Simulation summary

silicon-I, carbon–indium defect pair (C_{Si}–In_{Si}), charge 0, spin 1/2, about Cs symmetry, nucleus: Si with 4 Si at 2.34 to 2.36 Å, 3.77 Å from the atom with the most spin, mean of 2 alike by r2SCAN on HSE06 geometries (remark: the cell is far too small for this state) => net spin on the atom (in its Voronoi cell) 0.013 electrons
4H-silicon carbide, boron–germanium defect pair (B_{C}–Ge_{Si}), 4H polytype, charge +1, spin 1, on the hexagonal site of Si and the quasi-cubic site of C, about C1 symmetry, nucleus: Si with 3 C at 1.87 to 1.88 Å and 1 B at 2.00 Å, 2.0 Å from the atom with the most spin by HSE06 hybrid DFT (remark: the ground state is unsure) => net spin on the atom (in its Voronoi cell) 0.082 electrons, net p spin on the atom (in its PAW sphere) 0.043 electrons, net d spin on the atom (in its PAW sphere) 0.019 electrons
baddeleyite-type hafnia, zirconium–copper defect pair (Zr_{Hf}–Cu_{i}), charge 0, spin 1/2, about C1 symmetry, nucleus: Hf with 7 O at 2.07 to 2.27 Å and 1 Cu at 2.72 Å, 3.39 Å from the atom with the most spin by PBEsol on HSE06 geometries (remark: this charge is never the stable one) => net spin on the atom (in its Voronoi cell) 0.074 electrons
ZB gallium arsenide, nitrogen–sulfur defect pair (N_{As}–S_{As}), charge 0, spin 1/2, about Cs symmetry, nucleus: Ga with 1 N at 2.08 Å, 2 As at 2.55 Å and 1 S at 2.72 Å, with the most spin by r2SCAN on HSE06 geometries (remark: this charge is never the stable one; probably depends on the cell's size) => net spin on the atom (in its Voronoi cell) 0.209 electrons
m-zirconium dioxide, bismuth incorporated on the zirconium sublattice, charge 0, spin 1/2, about C1 symmetry, nucleus: Bi with 7 O at 2.13 to 2.43 Å, part of the defect and with the most spin by HSE06 hybrid DFT (remark: this charge is never the stable one) => net spin on the atom (in its Voronoi cell) 0.234 electrons, net s spin on the atom (in its PAW sphere) 0.262 electrons, net p spin on the atom (in its PAW sphere) -0.015 electrons, net d spin on the atom (in its PAW sphere) -0.002 electrons
wurtzite aluminum nitride, tantalum incorporated on the aluminum sublattice, charge -1, spin 3/2, about Cs symmetry, nucleus: Al with 4 N at 1.85 to 1.92 Å, 2.93 Å from the atom with the most spin, mean of 2 alike by r2SCAN on HSE06 geometries (remark: sensitive to the k-mesh) => net spin on the atom (in its Voronoi cell) 0.034 electrons
ZB indium phosphide, gallium incorporated on the phosphorus sublattice, charge 0, spin 1, about C3v symmetry, nucleus: In with 3 P at 2.54 to 2.57 Å and 1 Ga at 2.69 Å, 2.69 Å from the atom with the most spin, mean of 3 alike by HSE06 hybrid DFT (remark: the ground state is unsure) => net spin on the atom (in its Voronoi cell) 0.183 electrons, net s spin on the atom (in its PAW sphere) 0.029 electrons, net p spin on the atom (in its PAW sphere) 0.154 electrons, net d spin on the atom (in its PAW sphere) 0.021 electrons
cubic yttria, fluorine–zirconium defect pair (F_{O}–Zr_{Y}), charge +1, spin 1/2, on the Y site with 6 O at a mean 2.28 Å, about C1 symmetry, nucleus: Zr with 5 O at 2.06 to 2.25 Å, part of the defect and with the most spin by PBEsol on HSE06 geometries => net spin on the atom (in its Voronoi cell) 0.411 electrons
zinc-blende gallium phosphide (space group F-43m), cadmium–vacancy defect pair (Cd_{Ga}–V_{P}), charge +1, spin 1/2, about Cs symmetry, nucleus: Ga with 4 P at 2.36 to 2.39 Å, 3.68 Å from the atom with the most spin, mean of 2 alike, the higher in isotropic coupling's size of 2 such by HSE06 hybrid DFT (remark: this charge is never the stable one) => net spin on the atom (in its Voronoi cell) 0.007 electrons, net s spin on the atom (in its PAW sphere) 0.002 electrons, net p spin on the atom (in its PAW sphere) 0.004 electrons, net d spin on the atom (in its PAW sphere) 0.001 electrons
β-silicon nitride, carbon–magnesium defect pair (C_{Si}–Mg_{Si}), charge -1, spin 1/2, about C1 symmetry, nucleus: C with 3 N at 1.31 to 1.42 Å, part of the defect, 2.65 Å from the atom with the most spin by r2SCAN on HSE06 geometries => net spin on the atom (in its Voronoi cell) -0.001 electrons
hexagonal lanthana (space group P-3m1), titanium incorporated on the lanthanum sublattice, charge 0, spin 1/2, about Cs symmetry, nucleus: La with 7 O at 2.37 to 2.79 Å, 3.95 Å from the atom with the most spin, mean of 2 alike by HSE06 hybrid DFT => net spin on the atom (in its Voronoi cell) 0.002 electrons, net d spin on the atom (in its PAW sphere) 0.001 electrons
HfSiO4 (space group I41/amd), F on O's site next to a vacancy of O, charge 0, spin 1/2, about Cs symmetry, nucleus: Hf with 6 O at 2.09 to 2.26 Å and 1 F at 2.27 Å, 3.05 Å from the atom with the most spin by DD-PBE0 on HSE06 geometries (remark: this charge is never the stable one) => net spin on the atom (in its Voronoi cell) 0.171 electrons
β-gallium(III) oxide, lithium–tin defect pair (Li_{Ga}–Sn_{Ga}), charge +1, spin 1, on the Ga site with 4 O at a mean 1.84 Å and the Ga site with 6 O at a mean 2.00 Å, about Cs symmetry, nucleus: Sn with 6 O at 2.01 to 2.12 Å, part of the defect, 4.49 Å from the atom with the most spin by PBEsol on HSE06 geometries => net spin on the atom (in its Voronoi cell) 0.000 electrons
wurtzite GaN (space group P63mc), Pd on Ga's site, charge 0, spin 3/2, about C3v symmetry, nucleus: Pd with 4 N at 2.09 Å, part of the defect and with the most spin by PBEsol on HSE06 geometries => net spin on the atom (in its Voronoi cell) 1.306 electrons
rutile SnO2 (space group P42/mnm), Ga on Sn's site next to Ta on Sn's site, charge +1, spin 1/2, about Cs symmetry, nucleus: Sn with 6 O at 2.03 to 2.21 Å, 2.21 Å from the atom with the most spin by PBEsol on HSE06 geometries => net spin on the atom (in its Voronoi cell) -0.005 electrons
zinc-blende SiGe (space group F-43m), Fe on Si's site, an ordered alloy, charge -2, spin 2, about Td symmetry, nucleus: Ge with 4 Si at 2.39 to 2.40 Å, 9.92 Å from the atom with the most spin, mean of 12 alike by r2SCAN on HSE06 geometries => net spin on the atom (in its Voronoi cell) 0.002 electrons
HfZrO4 (space group Pc), Fe on Hf's site, polar orthorhombic phase, Hf and Zr in alternate (001) planes, charge +1, spin 5/2, about C1 symmetry, nucleus: Zr with 7 O at 2.03 to 2.25 Å, 3.31 Å from the atom with the most spin by PBEsol on HSE06 geometries (remark: a lower, rearranged state exists; not a gapped ground state in this method) => net spin on the atom (in its Voronoi cell) 0.005 electrons
tetragonal STO (space group I4/mcm), osmium incorporated on the titanium sublattice, charge +3, spin 1/2, about C1 symmetry, nucleus: Ti with 6 O at 1.86 to 2.11 Å, 4.0 Å from the atom with the most spin, mean of 2 alike by PBEsol on HSE06 geometries (remark: some of the distortion may be the host's own) => net spin on the atom (in its Voronoi cell) 0.006 electrons